[r2SCAN+rVV10] monoclinic C5H10CuO6 (space group P21), (001) face, terminated by O over 2 H: cleavage energy = 21.6 meV/Å², tensile surface stress averaged over directions = 0.3 N/m
[r2SCAN+rVV10] monoclinic GeAsP (space group P21), (001) face, terminated by As over P: cleavage energy = 27.9 meV/Å², tensile surface stress averaged over directions = 0.4 N/m
[r2SCAN+rVV10] monoclinic Bi2OS2 (space group C2/m), (100) face, terminated by S over Bi: cleavage energy = 30.7 meV/Å², tensile surface stress averaged over directions = -0.1 N/m
[r2SCAN+rVV10] trigonal ordered W0.5Mo0.5S2 (space group P-3m1), (0001) face, terminated by S over Mo, S, S and W: cleavage energy = 24.7 meV/Å², tensile surface stress averaged over directions = 0.0 N/m
[r2SCAN+rVV10] 1T-titanium disulfide, (0001) face, terminated by S over Ti: cleavage energy = 22.7 meV/Å², tensile surface stress averaged over directions = 0.0 N/m
[r2SCAN+rVV10] monoclinic MgPSe2S (space group C2/m), (001) face, terminated by 2 Se over S: cleavage energy = 16.0 meV/Å², tensile surface stress averaged over directions = 0.0 N/m
[r2SCAN+rVV10] monoclinic InSbS4 (space group P2/m), (001) face, terminated by 2 S over InSb: cleavage energy = 18.3 meV/Å², tensile surface stress averaged over directions = 0.1 N/m
[r2SCAN+rVV10] CaHI (space group P4/nmm), (001) surface, ending in I over Ca: cleavage energy = 15.7 meV/Å², tensile surface stress averaged over directions = 0.1 N/m
[r2SCAN+rVV10] β-vanadium pentoxide, (001) face, terminated by a half layer of O over O: cleavage energy = 25.5 meV/Å², tensile surface stress averaged over directions = 0.2 N/m
[r2SCAN+rVV10] monoclinic V2Se3 (space group C2/m), (20-1) face, terminated by Se over Se and Se: cleavage energy = 22.4 meV/Å², tensile surface stress averaged over directions = 0.0 N/m
[r2SCAN+rVV10] triclinic PtB2S4O16 (space group P-1), (100) face, terminated by O over SO2: cleavage energy = 14.6 meV/Å², tensile surface stress averaged over directions = 0.1 N/m
[r2SCAN+rVV10] trigonal NiGa2Se4 (space group P-3m1), (0001) face, terminated by Se over Ga: cleavage energy = 16.7 meV/Å², tensile surface stress averaged over directions = 0.0 N/m
[r2SCAN+rVV10] Bi6GeSe10 (space group R-3m), (0001) surface, ending in Se over Bi, Se, Bi, Se, Se, Bi, Se and Ge: cleavage energy = 19.2 meV/Å², tensile surface stress averaged over directions = 0.2 N/m
[r2SCAN+U+rVV10] CdI2-type vanadium diiodide, (0001) face, terminated by I over V: cleavage energy = 14.3 meV/Å², tensile surface stress averaged over directions = 0.0 N/m
[r2SCAN+rVV10] triclinic CuC2S2O6F6 (copper(II) triflate) (space group P-1), (001) face, terminated by 2 F over F: cleavage energy = 11.0 meV/Å², tensile surface stress averaged over directions = 0.0 N/m
[r2SCAN+rVV10] rhombohedral As2Se2S (space group R-3m), (0001) face, terminated by Se over As: cleavage energy = 21.3 meV/Å², tensile surface stress averaged over directions = 0.2 N/m
[r2SCAN+rVV10] triclinic ScPS4 (scandium thiophosphate) (space group P-1), (001) face, terminated by S over S and S: cleavage energy = 16.1 meV/Å², tensile surface stress averaged over directions = 0.0 N/m
[r2SCAN+rVV10] CaSbSe2F (space group P4/nmm), (001) surface, ending in Se over Sb: cleavage energy = 28.9 meV/Å², tensile surface stress averaged over directions = 0.2 N/m
[r2SCAN+rVV10] trigonal AlSiSe3 (space group P-31m), (0001) face, terminated by 3 Se over Si: cleavage energy = 17.2 meV/Å², tensile surface stress averaged over directions = 0.0 N/m
[r2SCAN+rVV10] Pb2Bi2Te5 (space group P-3m1), (0001) surface, ending in Te over Pb: cleavage energy = 20.6 meV/Å², tensile surface stress averaged over directions = 0.4 N/m